{"formula": "Sn2S3Se", "sg": "P3m1", "case": "-1% biaxial strain in the (0001) plane", "xc": "optB88-vdW", "hole effective mass (harmonic mean over directions) [m₀]": 0.590, "strain energy [meV/atom]": 1.991, "average in-plane stress (tensile positive) [GPa]": -1.319}
{"formula": "cubic VFeSb", "xc": "DFT (PBEsol)", "hole effective mass (harmonic mean over directions) [m₀]": 1.063, "shear modulus (VRH average) [GPa]": 64.12, "Hill Young's modulus EH [GPa]": 171.8, "single-crystal elastic constant C11 [GPa]": 310.5, "single-crystal elastic constant C12 [GPa]": 112.7}
{"formula": "anti-CdCl2-type caesium oxide", "case": "-2.4% biaxial strain in the (0001) plane", "xc": "DFT (PBEsol)", "hole effective mass (harmonic mean over directions) [m₀]": 2.240, "strain energy [meV/atom]": 3.944, "average in-plane stress (tensile positive) [GPa]": -0.758}
{"formula": "YLuO3", "sg": "R32", "case": "+2% biaxial strain in the (11-20) plane, other dimensions held", "xc": "DFT (PBE)", "remark": "doubtful", "hole effective mass (harmonic mean over directions) [m₀]": 2.944}
{"formula": "InAlP2", "sg": "P-4m2", "case": "-3% uniaxial strain along [001], other dimensions held", "xc": "GLLB-SC", "hole effective mass (harmonic mean over directions) [m₀]": 0.309}
{"formula": "ringwoodite (magnesium orthosilicate)", "case": "-1.6% uniaxial strain along [110]", "xc": "mBJ", "hole effective mass (harmonic mean over directions) [m₀]": 2.268}
{"formula": "CsO (cesium peroxide)", "sg": "Immm", "xc": "WC", "hole effective mass (harmonic mean over directions) [m₀]": 1.512}
{"formula": "Pb2GaNbO6", "sg": "P4/mmm", "case": "+1% biaxial strain in the (100) plane, other dimensions held", "xc": "DFT (PBEsol)", "hole effective mass (harmonic mean over directions) [m₀]": 0.473, "strain energy [meV/atom]": 2.758, "average in-plane stress (tensile positive) [GPa]": 3.890}
{"formula": "Al4P3As", "sg": "Pm", "xc": "DFT (PBEsol)", "remark": "doubtful", "hole effective mass (harmonic mean over directions) [m₀]": 0.331}
{"formula": "MgZnSe2", "sg": "P3m1", "xc": "DFT (LDA)", "hole effective mass (harmonic mean over directions) [m₀]": 0.330, "shear modulus (VRH average) [GPa]": 20.19, "Hill Young's modulus EH [GPa]": 54.44, "single-crystal elastic constant C11 [GPa]": 88.75, "single-crystal elastic constant C12 [GPa]": 47.29}
{"formula": "CdSnZnO3", "sg": "Pmm2", "xc": "revTPSS", "hole effective mass (harmonic mean over directions) [m₀]": 0.933}
{"formula": "SnSi3C4", "sg": "P-43m", "case": "+1.6% uniaxial strain along [111], other dimensions held", "xc": "DFT (PBEsol)", "hole effective mass (harmonic mean over directions) [m₀]": 0.615, "strain energy [meV/atom]": 4.017, "tension-positive uniaxial stress [GPa]": 6.777}
{"formula": "Ge2N2O", "sg": "Cmc2_1", "case": "-1.2% biaxial strain in the (100) plane", "xc": "DFT (LDA)", "hole effective mass (harmonic mean over directions) [m₀]": 1.835}
{"formula": "NaAuC2N2", "sg": "R-3", "case": "+1% biaxial strain in the (0001) plane, other dimensions held", "xc": "DFT (PBEsol)", "remark": "doubtful", "hole effective mass (harmonic mean over directions) [m₀]": 0.360}
{"formula": "PbCdSTe", "sg": "R3m", "xc": "revPBE+U", "hole effective mass (harmonic mean over directions) [m₀]": 0.459}
{"formula": "Al2InN3", "sg": "P-3m1", "case": "+1% biaxial strain in the (0001) plane", "xc": "PBEsol+D3", "hole effective mass (harmonic mean over directions) [m₀]": 0.790}
{"formula": "MgZn4O5", "sg": "Cm", "case": "-1.2% biaxial strain in the (100) plane", "xc": "DFT (PBE)", "remark": "doubtful: the differences between the cells may be largely numerical noise or rounding", "hole effective mass (harmonic mean over directions) [m₀]": 0.546}
{"formula": "GeSb2STe3", "case": "two-dimensional crystal, +1.5% uniaxial strain in its plane, at right angles to a shortest lattice vector", "xc": "DFT (PBE)", "remark": "doubtful: the k-points may have missed a band edge, or a crossing of bands", "hole effective mass (harmonic mean over directions) [m₀]": 0.244}
{"formula": "ZrPtS4", "sg": "P3m1", "xc": "LDA (VWN)", "remark": "doubtful: the gap is so narrow that the bands may be inverted", "hole effective mass (harmonic mean over directions) [m₀]": 1.155}
{"formula": "Sn3SiO8", "sg": "P2/m", "case": "at 10 GPa", "xc": "GLLB-SC", "hole effective mass (harmonic mean over directions) [m₀]": 1.926}
{"formula": "LaLi2GaO4", "sg": "C2/m", "case": "at 10 GPa", "xc": "DFT (PBE)", "remark": "doubtful", "hole effective mass (harmonic mean over directions) [m₀]": 2.634}
{"formula": "ScAlO3 (scandium aluminate)", "sg": "C2/c", "xc": "DFT (PBEsol)", "hole effective mass (harmonic mean over directions) [m₀]": 0.916}
{"formula": "NaPF4", "sg": "Cmcm", "xc": "PBE+D3(BJ)", "hole effective mass (harmonic mean over directions) [m₀]": 3.040}
{"formula": "Pb2Cd4Se3Te3", "sg": "P3m1", "xc": "GLLB-SC", "hole effective mass (harmonic mean over directions) [m₀]": 0.384}